Simulation summary

Pb2ZrTiO6 [R3m], Sc on Pb's site, on the 3a site with 9 O neighbours at a mean 2.77 Å / r2SCAN (remark: this charge state isn't settled) / distance from the Sc atom to its nearest neighbour, O (charge 0): 2.02 Å / displacement of the Sc atom from the lattice site (charge 0): 0.87 Å
magnesium aluminate spinel [Fd3̄m, no. 227], Sc atom occupying a Mg lattice site / DD-RSH-CAM / distance from the Sc atom to its nearest neighbour, O (charge +1): 1.96 Å / displacement of the Sc atom from the lattice site (charge +1): 0.00 Å / distance from the Sc atom to its nearest neighbour, O (charge 0): 2.06 Å / displacement of the Sc atom from the lattice site (charge 0): 0.01 Å
Aurivillius-phase SrBi2Ta2O9 [Cmc21], Sc on Ta's site / DD-RSH-CAM / distance from the Sc atom to its nearest neighbour, O (charge +2): 1.97 Å / displacement of the Sc atom from the lattice site (charge +2): 0.16 Å / distance from the Sc atom to its nearest neighbour, O (charge +1): 1.94 Å / displacement of the Sc atom from the lattice site (charge +1): 0.28 Å / distance from the Sc atom to its nearest neighbour, O (charge -2): 2.02 Å / displacement of the Sc atom from the lattice site (charge -2): 0.03 Å